Simulation summary

amorphous-SiO2/mostly crystalline HfO2 interface with an oxide layer of La and Nb in a 50:50 ratio / DFT-r2SCAN (remark: a learned potential made the glass) / threshold shift -0.347 V / added thickness 3.125 Å / energy per cation from its crystalline oxide -0.415 eV
amorphous SiO2/largely crystalline HfO2 with an oxide layer of 75% Ga and 25% Nb / DFT-r2SCAN (remark: a learned potential made the glass) / threshold shift 0.107 V / added thickness 2.370 Å / energy per cation from its crystalline oxide 0.179 eV